Simulation summary

crystal  symmetry  system  functional  result
NbAl₃ (niobium trialuminide)  No. 139  D022 structure, uniaxial tension along [100] at a constant hydrostatic tension of 2 GPa, all other stress components relaxed, stress and strain measured from the hydrostatic state  DFT-r2SCAN  ΔV/V_0 at 1% tensile strain 0.6 %; ΔV/V_0 at 2.5% tensile strain 1.4 %; ΔV/V_0 at 5% tensile strain 2.9 %; ΔV/V_0 at 7.5% tensile strain 4.6 %; ΔV/V_0 at 10% tensile strain 6.2 %; ΔV/V_0 at 12.5% tensile strain 7.8 %
TaAl₃ (tantalum trialuminide)  No. 139  D0₂₂ structure, equibiaxial tension in (110), normal direction relaxed  DFT-r2SCAN  volumetric strain under a biaxial strain of 12% 22.3 %